Q: What does RPBE ΔSCF on r2SCAN+rVV10 geometries give for a surface Ni atom (bonded to 6 Al and 4 Ni, and to Nb of the adsorbate; 0.2 Å below the adsorbate-free surface's top heavy atom) beside intact adsorbed NbCl5 on bare (110) face of NiAl (adsorbed at an areal density of 1.08/nm²) (remark: its lab check passed, but had no case like this)?
A: The Ni 2p3/2 core-level binding energy (CLBE, Fermi-level reference, aligned to one measured peak) is 853.19 eV and the ΔE_B(Ni 2p3/2) relative to the substrate line is 0.32 eV.

Task: estimate the RPBE ΔSCF on r2SCAN+rVV10 geometries result for a surface Ni atom (bonded to 5 Si, and to Cl and Nb of the adsorbate; 0.3 Å above the adsorbate-free surface's top heavy atom) beside reacted NbCl5 (split into Cl3Nb (on Ni and Si), Cl (on Si) and Cl (on Ni and Si)) on clean NiSi(010) (Pnma setting, b the shortest axis) (adsorbed at an areal density of 0.89/nm²) (remark: its lab check passed, but had no case like this; the thin slab distorts; the surface is metastable, as it has a lower form; its calibration, in a metal, may not carry over; other products may be lower).
Answer: Ni 2p3/2 core-level binding energy (CLBE, Fermi-level reference, aligned to one measured peak) 852.78 eV